{"formula": "amorphous In-Zn mixed oxide with a molar In-to-Zn ratio of 1:3", "case": "Zn atom (neighbours O at 1.94, 1.95, 2.03 and 2.04 Å; H at 1.85 Å; nearest metal In at 2.85 Å; 1.85 Å from the defect) at interstitial H (charge 0; as H on metal; nearest metals Zn at 1.8 Å, Zn at 2.0 Å, In at 2.3 Å, In at 3.0 Å and Zn at 3.1 Å)", "xc": "DFT-r2SCAN", "remark": "a learned potential made the glass; the structure isn't a minimum in HSE06; this form is never the stable one in HSE06", "s-projected atomic spin population (PAW sphere) [electrons]": -0.009, "atomic p spin population (PAW sphere) [electrons]": -0.004, "l = 2 spin population in the atom's PAW augmentation sphere [electrons]": 0.049}
{"formula": "amorphous In-Ga mixed oxide with a molar In-to-Ga ratio of 1:2", "case": "O atom (neighbours Ga at 1.97 Å (which has 4 O), Ga at 2.02 Å (5 O), In at 2.17 Å (6 O), Ga at 2.24 Å (4 O); 2.66 Å from the defect) at an O vacancy (charge +1; the missing O was bonded to 3 Ga; nearest metals Ga at 1.6 Å, Ga at 1.9 Å, Ga at 2.2 Å, In at 3.2 Å and Ga at 3.7 Å)", "xc": "DFT-r2SCAN", "remark": "a learned potential made the glass; this form is never the stable one in HSE06", "s-projected atomic spin population (PAW sphere) [electrons]": 0.013, "atomic p spin population (PAW sphere) [electrons]": 0.099}